Calculated properties

We ran r²SCAN on the Rh2YB2C(100) surface (space group I4/mmm) (film 7.5 angstroms in thickness) and found that its near-Fermi-level density of states (DOS, window half-width ≈ 0.2 eV) is 0.301 states/eV per atom.
We ran vdW-DF-C09 on a (100)-oriented slab of Au4SrBa (t_film ≈ 7 Å, surface ∥ parent {11-20}_hex, Cu replacing the outermost Au) and found that its near-Fermi-level density of states (DOS, window half-width ≈ 0.2 eV) is 0.378 states/eV per atom.
When the Ta3C2(11-20) surface (space group R-3m) (film 10.9 angstroms in thickness) is calculated with SCAN+rVV10, the near-Fermi-level density of states (DOS, window half-width ≈ 0.2 eV) is 0.505 states/eV per atom.
When the MnZr5Sb2(101) surface (space group I4/mcm) (film 12.2 angstroms in thickness) is calculated with PBEsol, the near-Fermi-level density of states (DOS, window half-width ≈ 0.2 eV) is 1.044 states/eV per atom, the spin polarisation of the electronic states near the Fermi level is 7.75 % and the max. atomic spin moment ms is 1.568 μ_B.